Calculated properties

LDA gives Y$_{3}$AlN$_{4}$ in Pm$\bar{3}$m (remark: doubtful: it includes the strain energy of another functional's geometry) an alloy formation enthalpy from the Fm$\bar{3}$m parent compounds YN and AlN of 301.8 meV/atom.